Simulation summary

Within r2SCAN + T-matrix and Boltzmann transport, Pb on C's site in 3C-SiC (space group F-43m) (charge +3, 3 unpaired electrons, no free-carrier scattering) (remark: this method missed its lab check on dopants that give free carriers; the defect's scattering is probably a little low; leaves out scattering by the defect's spin or reorientation; rough, as it's largely extrapolated to long waves) is found to have a phonon thermal conductivity at 300 K and a defect density of 1 × 10²¹ cm⁻³ of 35.6 W m-1 K-1.